| Compound | Case | Functional | Remark | Result |
|---|---|---|---|---|
| SiO<sub>2</sub>(101) (α-cristobalite, OSiMe3: 2.4 nm⁻², OH: 2.4 nm⁻²) | surface Si atom (bonded to O and 2 C, and to O of the adsorbate; 1.4 Å below the adsorbate-free surface's top heavy atom) beside reacted CF3COOH (turned into C3H4F3O2 (with CH3 from the slab, on Si)), adsorbed at an areal density of 0.61/nm² | PBEsol ΔSCF on r2SCAN+rVV10 geometries | its lab check passed, but had no case like this; one of several forms of this termination; other products may be lower | Si 2p3/2 binding energy (referenced to the vacuum level of the adsorbate-free surface, calibrated to one measured line) 106.35 eV; Si 2p3/2 BE shift from the substrate signal -1.24 eV |
| pristine NiSi(010) in the Pnma setting with b as the smallest lattice parameter | surface Si atom (bonded to 4 Ni and Si, and to N of the adsorbate; level with the adsorbate-free surface's top heavy atom) beside intact adsorbed NO, adsorbed at an areal density of 0.89/nm² | PBEsol ΔSCF on r2SCAN+rVV10 geometries | its lab check passed, but had no case like this; the thin slab distorts; the surface is metastable, as it has a lower form; at best metastable, as a reacted form is lower | E<sub>B</sub>(Si 2p3/2) (E<sub>F</sub> = 0, calibrated to one experimental line) 99.74 eV; Si 2p3/2 BE shift from the substrate signal -0.03 eV |
| Si(100)-(2×1), with one H on each dimer atom | Si atom (in C4H13N2Si; bonded to H and 2 N, and to Si of the surface) of the adsorbed product of the step Si-H* + SiH(NMe2)3 → Si-SiH(NMe2)2* + HNMe2, coverage 0.85 per nm² | r2SCAN ΔSCF on r2SCAN+rVV10 geometries | its lab check passed, but had no case like this; the product may have lower forms | Si 2p3/2 binding energy (referenced to the vacuum level of the adsorbate-free surface, calibrated to one measured line) 104.98 eV; Si 2p3/2 BE shift from the substrate signal 1.13 eV; ΔBE_initial(Si 2p3/2) vs. substrate peak 0.02 eV; final-state term of ΔE<sub>B</sub>(Si 2p3/2) relative to the substrate peak 1.11 eV |
| pristine W(110) | Si atom (in C6H17N3Si; bonded to 3 N, and to 2 W of the surface) of reacted SiH(NMe2)3 (split into C6H18N3Si (on W) and H (on W)), adsorbed at an areal density of 0.88/nm² | RPBE ΔSCF on r2SCAN+rVV10 geometries | its lab check passed, but had no case like this; other products may be lower | E<sub>B</sub>(Si 2p3/2) (E<sub>F</sub> = 0, calibrated to one experimental line) 101.16 eV |
| 1 ML H(fcc)/Ru(0001) | Si atom (in I3Si; bonded to 3 I, and to Ru of the surface) of reacted SiI4 (split into I3Si (on Ru) and I (on Ru)), adsorbed at an areal density of 0.99/nm² | r2SCAN ΔSCF on r2SCAN+rVV10 geometries | its lab check passed, but had no case like this; other products may be lower | E<sub>B</sub>(Si 2p3/2) (E<sub>F</sub> = 0, calibrated to one experimental line) 100.85 eV |
| hydroxylated α-Al<sub>2</sub>O<sub>3</sub>(0001) slab carrying 15.3 bridging OH groups per square nanometer of surface | Si atom (in C4H13N2Si; bonded to H and 2 N, and to O of the surface) of the adsorbed product of the step O-H* + SiH(NMe2)3 → O-SiH(NMe2)2* + HNMe2, adsorbed at an areal density of 0.73/nm² | HSE06 ΔSCF on r2SCAN+rVV10 geometries | its lab check passed, but had no case like this; the product may have lower forms | Si 2p3/2 binding energy (referenced to the vacuum level of the adsorbate-free surface, calibrated to one measured line) 105.79 eV |
| clean β-Si<sub>3</sub>N<sub>4</sub>(0001) surface | surface Si atom (bonded to 4 N, and to Zn of the adsorbate; 1.8 Å below the adsorbate-free surface's top heavy atom) beside reacted ZnEt2 (split into C2H5Zn (on N and Si) and C2H5 (on Si)), adsorbed at an areal density of 0.67/nm² | r2SCAN ΔSCF on r2SCAN+rVV10 geometries | its lab check passed, but had no case like this; the surface is metastable, as it has a lower form; other products may be lower | Si 2p3/2 binding energy (referenced to the vacuum level of the adsorbate-free surface, calibrated to one measured line) 106.99 eV; Si 2p3/2 BE shift from the substrate signal 0.18 eV; ΔBE_initial(Si 2p3/2) vs. substrate peak 0.24 eV; final-state term of ΔE<sub>B</sub>(Si 2p3/2) relative to the substrate peak -0.06 eV |
| RuAl(110) (clean surface) | Si atom (in SiH; bonded to H, and to 2 Ru of the surface) of reacted SiH3Cl (split into SiH (on Ru), 2 × H (on Ru) and Cl (on Al and Ru)), adsorbed at an areal density of 1.00/nm² | RPBE ΔSCF on r2SCAN+rVV10 geometries | its lab check passed, but had no case like this; other products may be lower | E<sub>B</sub>(Si 2p3/2) (E<sub>F</sub> = 0, calibrated to one experimental line) 99.24 eV |